DFT results

Formula  Symmetry  Method  Remark  Formation energy [eV/atom]
Sc4Pt4Bi3Sb  P-43m  BEEF-vdW  -  -0.92
TiNbSi  I4mm  LDA  doubtful: it includes the strain energy of another functional's geometry  -0.48
Mo3S5Te  P3m1  SevenNet-0 (machine-learned potential)  doubtful: it includes the strain energy of another functional's geometry  -0.73
Ga4AlN5  R3m  PET-MAD-S 1.6+D3(BJ) (machine-learned potential)  -  -0.91